With r2SCAN, we obtain for the (20-1) surface plane of Ca3Cu4Al2 in C2/m (outermost layer Ca, subsurface Ca and Cu) a work function of 2.74 eV.
Calculations on the (010) surface of Ir4ZnB3 in Pmmm (ending in Ir2B over Ir2ZnB2) with r2SCAN yield a work function of 4.84 eV.
Calculations on the (211) surface plane of Th3P4-type Nd3S4 (outermost layer S, subsurface Nd) with r2SCAN yield a work function of 3.18 eV.
Calculations on the (100) surface plane of Ru3Sn7 in Im-3m (outermost layer a half-occupied layer of Sn, subsurface RuSn4) with r2SCAN yield a work function of 4.37 eV.
With r2SCAN, we obtain for the (110) surface of Y3InN in Pm-3m (ending in half a plane of Y over YInN) a work function of 2.71 eV.
With r2SCAN, we obtain for the (011) surface of LiNb10O18 in P21/c (ending in Li2O2 over NbO4) a work function of 4.17 eV.
Calculations on the (110) surface plane of Y11In6Ge4 in I4/mmm (outermost layer 2 Y (out of Y4In), subsurface Y4In6Ge2) with r2SCAN yield a work function of 3.14 eV.
Calculations on the (111) surface of Eu2Rh5B4 in Fmmm (ending in half a plane of Rh over Eu) with r2SCAN yield a work function of 3.16 eV.
With r2SCAN, we obtain for the (001) surface plane of SrAu2 in Imma (outermost layer 2 Au, subsurface Sr) a work function of 4.10 eV.
With r2SCAN, we obtain for the (001) surface plane of Ti11Se4 in C2/m (outermost layer a half-occupied layer of Se, subsurface Ti) a work function of 4.05 eV.
With r2SCAN, we obtain for the (001) surface plane of Fe5B6 in Cmmm (outermost layer Fe3B2, subsurface Fe2B4) a work function of 4.43 eV.
With r2SCAN, we obtain for the (103) surface plane of Sc4CSb2 in I4/mmm (outermost layer Sb, subsurface Sc) a work function of 3.99 eV.
With r2SCAN, we obtain for the (101) surface plane of α-NbPd3 (outermost layer Pd, subsurface Nb) a work function of 4.49 eV.
Calculations on the (112) surface plane of LaGa2Al2 in I4/mmm (outermost layer Ga, subsurface LaAl2) with r2SCAN yield a work function of 3.91 eV.
With r2SCAN, we obtain for the (001) surface plane of Ti2Co2Ir2GaAl in P-4m2 (outermost layer TiGa, subsurface CoIr) a work function of 3.85 eV.
Calculations on the (001) surface plane of Ba3Zn4Si2 in C2/m (outermost layer Zn, subsurface Ba) with r2SCAN yield a work function of 2.50 eV.